Computed values

crystal, symmetry, system, functional, remark, result, measured
W₉Re intermetallic, "R-3m, no. 166", -, r2SCAN, -, net magnetization 0.0 μ_B/atom, -
GaTi/amorphous Al₂O₃, -, -, r2SCAN, a learned potential made the glass; this method failed a lab check: effective work function on HfO₂, effective work function 4.04 eV, -
film of Nb₂C (011) (Pnma) on ScF₃ (100) (Pm-3m), -, -, r2SCAN+rVV10, this method failed a lab check: work of separation, W_sep 1.34 J/m2, -
R-3c Cr2O3(01-12) on 4H SiC(11-20), -, -, r2SCAN+rVV10 with HSE06 band edges, -, VBO (Cr₂O₃ − SiC) -1.47 eV; CBO (Cr₂O₃ − SiC) -0.0694 eV, -
YHf₈Ga₃ intermetallic, "P4/mmm, no. 123", -, r2SCAN, -, net magnetization 0.0 μ_B/atom, -
Cu₂ZnGeS₄ (001) (I-42m)/Bi₂Te₃ (0001) (R-3m) interface, -, -, r2SCAN+rVV10 with HSE06 band edges, -, VBO (Cu₂ZnGeS₄ − Bi₂Te₃) 0.302 eV; CBO (Cu₂ZnGeS₄ − Bi₂Te₃) 1.70 eV, -
"film of TaAs (101) (I4₁md) on BAs (111)B (F-43m), lattice match 3", -, -, r2SCAN+rVV10, -, shortest interfacial contact distance 2.18 Å; interface dipole -0.0366 eV, -
In4GaN5, P21, -, r2SCAN, -, cell volume per atom 15 Å3/atom, -
film of TaN (10-10) (P-62m) on Si₃N₄ (10-10) (P6₃/m), -, -, r2SCAN+rVV10, -, shortest interfacial contact distance 1.67 Å; interface dipole -1.31 eV, -
tantalum nickel boride (Ta₁₂Ni₁₁B₁₀), "P-6m2, no. 187", "(20-21) surface, without spin polarization", r2SCAN, -, γ_surf 2.6 J/m2, -
"W (100) (Im-3m)/Al₂O₃ (01-12) (R-3c) interface, lattice match 2", -, -, r2SCAN+rVV10 with HSE06 band edges, this method failed a lab check: a barrier's change between two metals on one substrate, electron barrier height 3.37 eV; hole barrier height 4.82 eV, "W on Al2O3: Schottky barrier for electrons 3.9 eV (film, STM hot-electron injection)"
film of W₂C (101) (Pbcn) on HfPdSn (110) (F-43m), -, -, r2SCAN+rVV10, -, shortest interfacial contact distance 2.23 Å; interface dipole 0.113 eV, -
Ag(111) on LiYF4(112) (scheelite structure), -, -, r2SCAN+rVV10 with HSE06 band edges, -, electron barrier height 4.13 eV, -
aluminum titanium oxide (Al₁₃Ti₃O₂₁), "R-3, no. 148", -, r2SCAN, -, calculated band gap Eg 0.0 eV, -
C2/m Ga2O3(100) on Pm-3m CsPbBr3(100), -, -, r2SCAN+rVV10, -, W_sep 0.464 J/m2; shortest interfacial contact distance 2.91 Å; interface dipole 0.338 eV, -
film of Ti (10-10) (P6₃/mmc) on TiO₂ (100) (P4₂/mnm), -, -, r2SCAN+rVV10, this method failed a lab check: work of separation, W_sep 4.20 J/m2, -
Pt (100) (Fm-3m)/NaF (100) (Fm-3m) interface, -, -, r2SCAN+rVV10 with HSE06 band edges, this method failed a lab check: a barrier's change between two metals on one substrate, electron barrier height 4.52 eV; hole barrier height 4.31 eV, -
Ni (111)/orthorhombic perovskite-structured CaZrO₃ (001) interface, -, -, r2SCAN+rVV10 with HSE06 band edges, -, electron barrier height 2.09 eV, -
Mo (110)/X1 oxyorthosilicate-structured La₂SiO₅ (100) interface, -, -, r2SCAN+rVV10 with HSE06 band edges, -, electron barrier height 2.19 eV, -
GaN (11-20) (P6₃mc)/ZnSe (110) (F-43m) interface, -, -, r2SCAN+rVV10 with HSE06 band edges, -, VBO (GaN − ZnSe) -0.812 eV; CBO (GaN − ZnSe) 0.0455 eV, -
Fm-3m Al(100) on P4/nmm LaOBr(001), -, -, r2SCAN+rVV10 with HSE06 band edges, this method failed a lab check: a barrier's change between two metals on one substrate, electron barrier height 1.54 eV; hole barrier height 3.48 eV, -
film of InGaAs₂ (100) (P-4m2) [zincblende (110)] on InAs (110) (F-43m), -, -, r2SCAN+rVV10, -, W_sep 1.46 J/m2; shortest interfacial contact distance 2.47 Å; interface dipole 0.186 eV, -
film of BN (0001) (P6₃/mmc) on Ho₂O₂Se (0001) (P-3m1), -, -, r2SCAN+rVV10, -, W_sep 0.382 J/m2; shortest interfacial contact distance 3.11 Å; interface dipole -0.301 eV, -
I-42d CuAlSe2(101) on R3m MoS2(0001), -, -, r2SCAN+rVV10, -, W_sep 0.232 J/m2; shortest interfacial contact distance 2.27 Å; interface dipole 0.304 eV, -
AlAs0.375Sb0.625/ZnTe on ZnTe(110), -, -, HSE06+SOC, -, VBO (AlAs₀.₃₇₅Sb₀.₆₂₅ − ZnTe) 0.281 eV; calculated band gap Eg of AlAs₀.₃₇₅Sb₀.₆₂₅ 1.47 eV; calculated band gap Eg of ZnTe 1.99 eV, -
V (110)/rock salt-structured ZrC (001) interface, -, -, r2SCAN+rVV10, -, "W_sep 3.77 J/m2; min(W_sep, 2γ_metal) 3.77 J/m2; contact angle 73.2 deg; interfacial separation 1.37 Å", -
cesium rubidium potassium germanide (CsRbK₂Ge₉), "I4mm, no. 107", -, r2SCANh, -, calculated band gap Eg 2.0 eV, -
film of YGe (001) (Cmcm) on AlGaN₂ (010) (Pmc2₁) [wurtzite (10-10)], -, -, r2SCAN+rVV10, -, shortest interfacial contact distance 2.27 Å; interface dipole -1.02 eV, -
monolayer PtTe2 on VTe2, -, -, r2SCAN+rVV10, -, work of adhesion W_adh for rigid separation 0.299 J/m2; interfacial spacing 3.54 Å; contact work function 4.83 eV; sheet-induced vacuum level shift -0.242 eV, -
"film of Ir (110) (Fm-3m) on TaIr₃ (110) (Pm-3m), lattice match 2", -, -, r2SCAN+rVV10, -, W_sep 7.56 J/m2; shortest interfacial contact distance 2.74 Å; work function of Ir minus that of TaIr₃ 0.944 eV, -
"film of Au (100) (Fm-3m) on GaN (110) (F-43m), lattice match 2", -, -, r2SCAN+rVV10, this method failed a lab check: work of separation, W_sep 1.52 J/m2, -
film of W (110) (Im-3m) on ThGe (100) (Fm-3m), -, -, r2SCAN+rVV10, -, W_sep 3.40 J/m2; shortest interfacial contact distance 2.55 Å; work function of W minus that of ThGe 1.09 eV, -